First-principles data

We ran r2SCAN+rVV10 on CsAg3ZrSe4 (space group P-43m, no. 215) and found that its energy separation ΔE to the next valence band is 0.00 eV.